Simulation summary

r2SCAN run on cubic Al (Fm-3m, no. 225), (111) cleavage with As replacing Al atoms at the fracture plane, As in the uncleaved crystal, As areal density 3.63 nm⁻², i.e. 1 per 4 primitive 2D cells, uncharged cell, interlayer spacing 2.30 Å at the cut (remark: estimated from the stress that remains) finished: expansion normal to the sheet = 0.11 Å